Calculated properties

We ran B3LYP-D4/C-PCM on the second transition state in the aqueous oxidation of the Ge-Te bond of GeH2(OH)-TeGeH3 (a cluster model of GeTe) by H2O2 (3 further explicit waters, etchant at 1 mol/L, multistep oxidation; at this point: 2 H transfers) and found that its d(Ge–Te) for the bond to the leaving group is 2.685 Å and its absolute value of the imaginary frequency is 926 cm⁻¹.

When the third transition state in the aqueous oxidation of the Ge-Te bond of GeH2(OH)-TeGeH3 (a cluster model of GeTe) by H2O2 (3 further explicit waters, etchant at 1 mol/L, multistep oxidation; at this point: Te-O forms and 2 H transfers) is calculated with B3LYP-D4/C-PCM, the d(Ge–Te) for the bond to the leaving group is 2.676 Å and the absolute value of the imaginary frequency is 183 cm⁻¹.